- Ni3Cu13 in Amm2: DFT (r2SCAN) formation energy 0.03 eV/atom
- O4 S3 Y4 in Amm2: DFT (r2SCAN) electronic permittivity by r2SCAN 5.47
- La3 N1 Si1 in Pnma, wavelength: 1550, thickness: 10: DFT-PBEsol least plasma energy over polarisations 2.12 eV, ratio of the second-greatest to the greatest of the three principal plasma energies 0.81, reflectance at 1550 nm 64 %, plasmonic quality −ε1/ε2 at 1550 nm 0.23, lightness L* 76, redness a* 1
- MnFe2Ge3 in Cmmm, (001) surface: DFT (r2SCAN) surface energy 1.29 J/m2
- AgSbTe in C2/m: hybrid DFT (HSE06) density 6.62 g/cm³, energy above competing phases 42 meV/atom
- B2 C2 La1 in P4/mbm, wavelength: 633, thickness: 10: PBEsol, for the best-conducting or the mean polarisation energy of the lowest plasmon for the best-conducting or the mean polarisation 1.46 eV
- W2O3I4 in C2/m: r2SCAN+rVV10 (remark: the magnetic order is undecided) magnetic moment 0.05 μB/atom
- C2 Ga1 Ta3 in P63/mmc: DFT (r2SCAN) magnetic moment 0.00 μB/atom
- Fe3Co3Ga2B in P-62m: DFT (r2SCAN) magnetic moment 1.37 μB/atom
- Rb2Cd3SnP4 in Cm, (11-1) surface: DFT (r2SCAN) surface energy 0.43 J/m2
- N4 Ta2 Y1 in Cmcm, (110) facet: DFT (r2SCAN) surface energy 1.71 J/m2
- Dy2 Ir3 Y2 in R-3m: r2SCAN, with independent particles film's extinction coefficient k at 365 nm 1.92, film's refractive index n at 365 nm 2.57
- Sc2TeO6 (scandium tellurate) in P212121: Boltzmann equation in r2SCAN share of the lattice thermal conductivity that is tunnelling between modes at 300 K by the Boltzmann equation in r2SCAN 8.32 %, ratio of the best direction's lattice thermal conductivity to the worst's at 300 K by the Boltzmann equation in r2SCAN 1.08, lattice thermal conductivity in r2SCAN at 300 K in the worst direction 6.02 W/(m K), mean width of the phonons, as a share of their frequency, at 300 K by the Boltzmann equation in r2SCAN 1.40 %, mean lattice thermal conductivity at 300 K by the Boltzmann equation in r2SCAN 6.26 W/(m K)
- Cu2 Y3 in P4/mbm, spin-orbit: if heavy: DFT (r2SCAN) logarithmic mean energy of the phonons that couple 11.5 meV, London penetration depth without defects in r2SCAN, with any correction for spin-orbit coupling 86 nm, coherence length without defects in r2SCAN, with any correction for spin-orbit coupling 241 nm, spread of the superconducting gap over the Fermi surface in r2SCAN, with any correction for spin-orbit coupling 34 %, product of λ and the phonons' mean square energy in r2SCAN, with any correction for spin-orbit coupling 93 meV²
- RhAs2 (rhodium diarsenide) in P21/c: Boltzmann equation in the hybrid HSE06 share of the lattice thermal conductivity that is tunnelling between modes at 300 K by the Boltzmann equation in HSE06 0.28 %, ratio of the best direction's lattice thermal conductivity to the worst's at 300 K by the Boltzmann equation in HSE06 1.24, lattice thermal conductivity in its worst direction at 300 K by the Boltzmann equation in HSE06 28.97 W/(m K), mean width of the phonons, as a share of their frequency, at 300 K by the Boltzmann equation in HSE06 0.20 %, mean lattice thermal conductivity at 300 K by the Boltzmann equation in HSE06 33.42 W/(m K), mean lattice thermal conductivity in HSE06 at 300 K in grains of 20 nm 7.18 W/(m K)
- SiTe2 (silicon ditelluride) in C2/c: strained cells' levels (r2SCAN, without spin-orbit coupling) holes' deformation potential 1.9 eV